Task: estimate the DFT (r2SCAN) result for F_O in amorphous In-Ga-Zn-O (In:Ga:Zn = 2:1:3) (oxygen site, original nearest neighbors: Zn 1.89 Å, In 2.05 Å, In 2.12 Å) (remark: a learned potential made the glass; not checked against measurements; one site in one model; in a larger cell the conduction band may take its electrons; includes a lasting rearrangement of the glass).
Answer: (+1/-1) charge transition level below the CBM -1.21 eV

Task: estimate the HSE06+rVV10 on r2SCAN+rVV10 geometries result for one V atom on freestanding graphene with a single C vacancy surrounded by 3 substitutional N atoms in place of its rim atoms (remark: not checked against measurements; leaving the opening costs more).
Answer: energy barrier for passing through the monolayer from the landing site 2.87 eV

Task: estimate the rev-vdW-DF2 result for Mo(N(CH3)2)4 adsorbed on Mo(110) precovered with 11.4 H per nm² (1.75 nm² cell) (remark: this method missed its lab check on clean surfaces; an adsorbed state may be short-lived).
Answer: change in adsorption energy relative to the clean surface (positive = weaker binding) 1.09 eV

Q: What does DFT (r2SCAN) give for NiAl (Pm-3m) (under a constant hydrostatic pressure of 4 GPa, in tension along [111], other stresses relaxed, stress and strain counted from the hydrostatic state) (remark: not checked against measurements; in r2SCAN an instability sets in before the peak)?
A: The tensile σ_ideal (first true-stress peak) is 28.5 GPa and the ε_eng at peak tensile stress is 25 %.